| Compound | System | Method | Remark | Result |
|---|---|---|---|---|
| interstitial H in amorphous In-Ga-Zn oxide (In:Ga:Zn = 1:2:1) | 171-atom sample no. 8 | HISS + transition-state theory with r2SCAN prefactors | a learned potential made the glass; the activation energy is too high, to judge by measurements; the highest saddle's energy is only estimated | common logarithm of the defect's diffusion coefficient in cm² s⁻¹, charge state +1, 100 °C -24.1; common logarithm of the defect's diffusion coefficient in cm² s⁻¹, charge state +1, 200 °C -19.2; common logarithm of the defect's diffusion coefficient in cm² s⁻¹, charge state +1, 300 °C -16.0; common logarithm of the defect's diffusion coefficient in cm² s⁻¹, charge state +1, 400 °C -13.7 |
| baddeleyite (ZrO2) | H(O), Wyckoff 4e, first shell of 3 Zr + 1 O, mean neighbour distance 2.21 Å, at the chemical-potential limit most favourable to the defect (H: -0.71 eV, O: -5.38 eV, zero = pure element) | r2SCAN with HSE06 band edges + a polaron self-interaction correction | not checked against measurements | formation energy at the VBM for charge state 0 1.02 eV |
| aqueous-phase [Pt(OH)2(H2O)4]2+ | singlet state, octahedral geometry | ωB97M-V/SMD//B3LYP-D4 with 12 explicit outer waters | - | mean net charge of the outer water shell from IAO population analysis 0.73 e |
| oxygen vacancy with 2 incorporated hydrogen atoms near the interface of amorphous HfO2 on amorphous In3GaZn2O8 | a-HfO2 side of interface 2, d = 0.0 Å | hybrid DFT (HSE06) | one site in one model; shallow levels aren't counted; the passivant doesn't stay bonded at the defect; a nearby site is lower; a lower state of another sort isn't counted; includes a wider rearrangement of the stack | only stable charge state within the gap of amorphous In3GaZn2O8 4 e |
| aqueous Si-Si bond oxidation reaction SiH(SiH3)2-SiH3 + HOCl (cluster model of silicon) | 3 extra explicit waters, c(etchant) = 1 mol/L, oxidation in one step | ωB97M-V/C-PCM//B3LYP-D4 | this method missed its lab check | ΔG of the reactant complex vs. separated reactants (25 °C) 32.6 kJ mol⁻¹; Gibbs energy of the transition state relative to the separated reactants (2 Si-O bonds form, Si-Si breaks and O-Cl breaks, 25 °C) 119.3 kJ/mol; ΔG(separated reactants → product complex) at 25 °C -378.0 kJ mol⁻¹ |
| gas-phase dissociation SiH(vinyl) → SiH + C2H3 | - | PBE0-D3(BJ)//ωB97X-D3(BJ) | not checked against measurements | energy required to break the bond at T = 0 K 3.52 eV |
| the reaction SiH3OH* → SiH3* + OH* on Ru(0001) | - | harmonic transition-state theory on r2SCAN+rVV10//rev-vdW-DF2 | the same calculation in rev-vdW-DF2 missed its lab check on barriers; it probably has a faster way to split; only an estimate, as no saddle converged; a reactant or product has no intact minimum | log10 of the reverse rate constant in s⁻¹ at 300 °C, per site at unit coverages 5.8 |
| Al(CH3) on Ir(111) | in-plane cell area 1.03 nm² | optB88-vdW//rev-vdW-DF2 | not checked against measurements | E_form per adsorbate (mean, 9.7 nm⁻², reference states Al(s), CH4(g), H2(g)) -1.36 eV |
| the reaction N2* → 2 N* on Si-terminated tetragonal MoSi2(112) precovered with 9.7 N per nm² | 1.24 nm² cell | optB88-vdW//rev-vdW-DF2 | the same calculation in rev-vdW-DF2 missed its lab check on clean surfaces' barriers; the layer has a lower arrangement that the search missed; the surface itself rearranges; may include a further rebuilding of the surface | transition-state level on the energy profile, with the gas-phase reactant as zero 0.60 eV; difference in gas-referenced transition-state energy between the covered and clean surfaces (covered − clean) -0.29 eV |
| electron-impact ion-pair formation from gas-phase MoCl(NH2) yielding MoCl⁺ and NH2⁻ | - | r2SCAN-D4//ωB97X-D3(BJ) | not checked against measurements | thermodynamic energy threshold E_thr at 0 K 11.07 eV |
| gaseous NbOBr2⁺ | singlet, cation of: dibromooxoniobium | ωB97X-D3(BJ) | - | harmonic vibrational frequency of mode 1 of 6 (ascending order) 80 cm⁻¹; harmonic vibrational frequency of mode 2 of 6 (ascending order) 175 cm⁻¹; harmonic vibrational frequency of mode 3 of 6 (ascending order) 220 cm⁻¹; harmonic vibrational frequency of mode 4 of 6 (ascending order) 342 cm⁻¹; harmonic vibrational frequency of mode 5 of 6 (ascending order) 395 cm⁻¹; harmonic vibrational frequency of mode 6 of 6 (ascending order) 1129 cm⁻¹ |
| a-SiO2/a-InGaZnO4 interface with a nearby oxygen vacancy | site in the amorphous InGaZnO4 film, 2.2 Å off interface 1, bonds to 1 gallium, 1 indium and 1 zinc | TASK | one site in one model; the glass itself may hold the carrier; a lower structure may be missing; the same calculation in HSE06 missed its lab check | Fermi level above the amorphous InGaZnO4 VBM at which charge states +2 and 0 have equal formation energy 1.69 eV |
| one nitrogen atom replacing aluminum in the uppermost plane of the aluminum-terminated (001) face of theta-CuAl2 | N shifts off the site during geometry optimization | BEEF-vdW on rescaled rev-vdW-DF2 geometries | the same calculation in rev-vdW-DF2 missed its lab check on pure metals; reference state: metastable, as a structure with a displaced host atom lies lower | segregation energy E_seg with respect to the same type of site at a depth of 4.7 Å (negative if this site is favoured) -0.54 eV |
| Si in place of one Ti atom 1.1 Å below the Si/Ti-terminated Ti5Si3(0001) surface | - | rev-vdW-DF2 | - | h_Si above the clean-surface top atomic plane -0.95 Å; off-centre displacement of the silicon atom 0.18 Å; distance from the Si atom to its nearest Si neighbor 2.48 Å; distance from the silicon atom to its nearest titanium neighbor 2.77 Å; net Bader charge of Si -0.21 e; maximal displacement magnitude among host atoms 0.13 Å |
| Er-substituted wurtzite AlN (33.3% cation-site substitution) | fully relaxed, single Al32Er16N48 SQS | r2SCAN+rVV10 | - | mean basal-plane Born effective charge of Al (⊥ c) 2.63 e; mean Born dynamical charge of Al along [0001] or [001] (c axis) 2.73 e; mean basal-plane Born effective charge of Er (⊥ c) 3.01 e; mean Born dynamical charge of Er along [0001] or [001] (c axis) 3.25 e; mean basal-plane Born effective charge of N (⊥ c) -2.75 e; mean Born dynamical charge of N along [0001] or [001] (c axis) -2.91 e |
| P42/nmc ZrO2 containing 3.12 cation% Y, 3.12 cation% Sc and compensating vacancies on 1.56% of O sites | fully relaxed, single Zr30YScO63 SQS | r2SCAN+rVV10 | - | mean net Bader charge of Y 2.26 e; mean net Bader charge of Zr 2.69 e; mean net Bader charge of Sc 2.12 e; mean net Bader charge of O -1.35 e |